DFT results

When Ti2HfCN2 (space group I4/mmm, No. 139) is calculated with PBEsol, the elastic modulus C33 is 647.5 GPa, the elastic modulus C44 is 178.1 GPa, the Poisson's ratio νH in the Hill approximation is 0.211, the polycrystalline longitudinal elastic wave velocity vl is 8.016 km s⁻¹, the vt (polycrystal) is 4.850 km s⁻¹ and the Debye characteristic temperature from elastic data is 732.2 K.
We ran PET-OMat-S (machine-learned potential) on La3LuS4 (space group Pm-3m, No. 221) and found that its vt (polycrystal) is 2.170 km s⁻¹ and its Debye characteristic temperature from elastic data is 251.2 K.
We ran PBEsol on LuCu2Si2 (space group I4/mmm, No. 139) and found that its density of electronic states g(E) within roughly 0.2 eV on either side of the Fermi level is 0.205 states/eV per atom, its Voigt–Reuss–Hill shear modulus is 75.36 GPa, its aggregate Young's modulus Y (VRH) is 189.8 GPa, its elastic modulus C11 is 213.4 GPa, its elastic modulus C12 is 69.71 GPa and its elastic modulus C13 is 97.52 GPa.
We ran GLLB-SC on InAl2BN4 (space group P-42m, No. 111) (-2% uniaxial strain parallel to [001]) and found that its hole effective mass (harmonic mean over directions) is 0.577 m₀.
When zinc-blende AlP (+2% uniaxial deformation along [001], cell otherwise fixed) is calculated with PBE, the effective mass of electrons is 0.34 m₀.
When CoTi3 (phase not stated) is measured, the band gap is 0 eV (a metal, no gap). When CoTi3 (space group P4/mmm, No. 123) is calculated with PBEsol, the theoretical band gap is 0.0 eV.
When RuNiSi2 (space group P4/mmm, No. 123) is calculated with AM05, the theoretical band gap is 0.0 eV.
We ran PBEsol on LaCu2 (space group P6/mmm, No. 191) (+0.8% uniaxial strain parallel to [0001]) and found that its basal-plane ρλ is 9.653 10⁻¹⁶ Ω m², its ρλ product along [001] is 15.47 10⁻¹⁶ Ω m², its ΔE vs. the undeformed cell is 0.313 meV atom⁻¹ and its stress along the uniaxial loading direction (positive for tension) is 0.394 GPa.
When fluorite-type SrF2 (ε_biax = +1.5% in the (110) plane, all other strains zero) is calculated with PBEsol, the theoretical band gap is 6.7 eV.
When Zn4SeO3 (space group P-43m) is calculated with PET-OMAD-S (machine-learned potential), the vt (polycrystal) is 2.183 km s⁻¹ and the Debye characteristic temperature from elastic data is 305.2 K.
We ran PBE on SrCd (space group Pm-3m) and found that its density of electronic states g(E) within roughly 0.2 eV on either side of the Fermi level is 0.687 states/eV per atom and its mean carrier speed at the Fermi energy is 5.799 10⁵ m/s.
We ran PBE on antifluorite K2Se (space group Fm-3m, No. 225) (using the K2S cell parameters) and found that its theoretical band gap is 2.4 eV.